Computed values

- ordered In0.5Al1.5O3 (#146): r2SCAN meta-GGA cell volume per atom 9.4 A^3/atom